DFT results

formula	space group	theory	N(E_F) [per eV per atom]
monoclinic Mg-Au-In compound Mg3AuIn	C2/m	r2SCAN meta-GGA	0.31